Calculated properties

Calculations on GeO₈Si₃ in C2/m, No. 12 (under biaxial strain of +1% in the (010) plane) with r²SCAN yield an electron effective mass m* of 0.46 m₀.
With MACE-MPA-0 (machine-learned potential), we obtain for Cs2LuAgI6 in Fm-3m (+0.75% shear strain between [110] and [001]) a strain energy E_s of 0.052 meV/atom and a shear stress component of 0.050 GPa.
Calculations on gahnite (Al₂O₄Zn) (under biaxial strain of +1.2% in the (001) plane) with GGA-PBEsol yield a strain energy E_s of 2.185 meV/atom and a mean in-plane stress σ_∥ (positive = tensile) of 3.225 GPa.
With MACE-MPA-0 (machine-learned potential), we obtain for BInN₂ in P3m1, No. 156 an atomic volume of 10.5 Å3/atom.
With GGA-PBEsol, we obtain for B₄Pt₅ in P6₃/mmc, No. 194 an atomic volume of 11.5 Å3/atom.
Calculations on O₉SnSr₃Ti₂ in P4/mmm, No. 123 (under biaxial strain of +1.5% in the (001) plane) with GGA-PBE yield a cell parameter a of 4.066 Å, a lattice parameter c of 11.87 Å, a volumetric mass density of 5.258 g cm⁻³, an average nearest-neighbor distance of 2.151 Å, a d_min(Sn–first shell) of 2.033 Å and a longest Sn bond length in the first coordination shell of 2.073 Å.
Calculations on Br₁₂CdCs₄Pb₃ in Im3̄m, No. 229 (+2.4% equibiaxial strain in (001), other strain components zero) with r²SCAN (remark: doubtful) yield a hole eff. mass (directional harmonic avg.) of 0.351 m₀.
Calculations on CdCl2-type CoCl2 in R-3m with vdW-DF-C09 yield a wavenumber of the lowest-lying optical phonon at the Brillouin zone centre (negative if imaginary) of 167.6 cm⁻¹.